Computed values

r²SCAN predicts that AlPd8Zn2 (C2/m) has a modulus of rigidity (G) of 47.9 GPa, an E of 132 GPa, a Poisson's ratio of 0.37, a density of 10.5 g/cm^3, a bulk modulus of 171 GPa and an A_U of 1.7.
r²SCAN gives AgCa2Pt (P21/m) a formation energy from the elements of -0.68 eV atom⁻¹.
r²SCAN predicts that Zn6Ga8Sn (R-3) has a mean Bader basin volume V_Bader of Zn of 16.1 Å³, a mean Bader basin volume V_Bader of Ga of 17.7 Å³ and a mean Bader basin volume V_Bader of Sn of 25.8 Å³.
r²SCAN predicts that La3Ni2Sn4 (C2/m) has a formation energy from the elements of -0.71 eV atom⁻¹.
r²SCAN gives SiTi3 (Pm-3m) a formation energy from the elements of -0.44 eV atom⁻¹.
HSE predicts that 6H-perovskite Ba3Ir2NaO9 has a computed band gap of 1.06 eV.
r2SCAN+U predicts that O6Si2V (Pbca) has a V_zz at the V nucleus of 9.66 ×10²¹ V/m², a V-site field-gradient asymmetry parameter of 0.38, a V quadrupolar coupling constant C_Q (absolute value) of 12.1 MHz and a highest zero-field quadrupole resonance frequency of the V nuclei of 2.56 MHz.
r²SCAN predicts that Y3MnPd12 (P4/mmm) has a formation energy from the elements of -0.74 eV atom⁻¹.